DFT results

HfTa₃O₈ (P4/mmm, tetragonal) / PBE / density ρ: 11.09 g cm⁻³ / nearest-neighbor distance averaged over all atoms: 2.159 Å / lattice constant a: 3.568 Å / lattice parameter c: 9.988 Å / average distance from the Ta site to its 4 nearest neighbors: 2.152 Å
sodium carbonate (Na₂CO₃) (C2/m, monoclinic), +1.5% biaxial strain in the (001) plane, other dimensions held / PBE / electron band mass: 0.61 m₀
CaNi₅ (P6/mmm, hexagonal) / PBE / density ρ: 6.664 g cm⁻³ / nearest-neighbor distance averaged over all atoms: 2.501 Å / lattice constant a: 4.935 Å / lattice parameter c: 3.941 Å / avg. 1NN shell distance (Ni site): 2.443 Å [experimental value: density 6.61 g/cm³ (CaCu5 type, calculated from lattice parameters), a = 4.955, c = 3.941 Å (CaCu5 type, standard hexagonal setting; source lists sixfold axis as a)]
Na₂BiSbO₆ (R3, rhombohedral), -1% biaxial strain in the (0001) plane / r2SCAN / calculated minimum direct band gap: 2.388 eV
Cs5Sr2As3 (I4/mmm), -0.75% biaxial strain in the (100) plane / PBE / calculated minimum direct band gap: 0.152 eV
Ta₂Nb₂TiWN₆ (P-6, hexagonal) / revPBE / mean density of states in a window of roughly ±0.4 eV centred on EF: 0.141 states/eV per atom
AuO₂F₆ (P-1, triclinic), -1% uniaxial strain along [100] / r²SCAN+D3(BJ) / calculated bandgap: 0.00 eV
ordered Mg₀.₅Cd₀.₂₅Zn₀.₂₅O (Pm, monoclinic), -2% biaxial strain in the (001) plane / PBE0@PBE / calculated minimum direct band gap: 3.528 eV
CuGaPCl (R3m, rhombohedral), +4.5% uniaxial strain along [0001] / PBEsol / calculated minimum direct band gap: 1.050 eV
Cs3CoF6 (Fm-3m) / HSE06 (remark: not the ground state) / maximum atom-resolved spin moment: 3.219 Bohr magnetons
BiTeF (P6₃mc, hexagonal) / r²SCAN+D3(BJ) (remark: without LO-TO splitting) / ω_max(Γ): 216 cm^-1
TaAsI (P-6m2) / SevenNet-l3i5 (machine-learned potential) (remark: doubtful: it includes the strain energy of another functional's geometry) / formation energy per atom: -0.15 eV atom⁻¹